{"formula": "Se2Te2Ti3", "sg": "C2/m", "xc": "r2SCAN", "T_Curie [K]": 277, "magnetic transition temperature (MFA) [K]": 376, "Weiss temperature [K]": -190, "spin wave (SW) bandwidth WSW [meV]": 338}
{"formula": "Pd7SnSb2", "sg": "I4/mmm", "xc": "r2SCAN", "unscreened Drude plasma energy [eV]": 4.11, "minimum unscreened plasma energy over polarizations [eV]": 3.97, "localized surface plasmon resonance quality factor −ε1/ε2 at 633 nm": 0.47, "percentage of solar radiation absorbed by an opaque slab [%]": 35, "daylight transmittance of a 10 nm film [%]": 29, "width of the hyperbolic frequency range [eV]": 0.00}